Computed values

Calculations on KScSe$_{2}$ (R-3m) with HSE06 yield a formation energy of -1.82 eV per atom. With r²SCAN, we obtain for Ti$_{2}$Fe$_{4}$SnSi (P4/mmm) a formation energy of -0.26 eV per atom. Calculations on ZrTa$_{8}$S (P4/nmm) with r²SCAN yield a formation energy of -0.31 eV per atom. Calculations on CaGaAlSi (P3m1) with r²SCAN yield a formation energy of -0.36 eV per atom.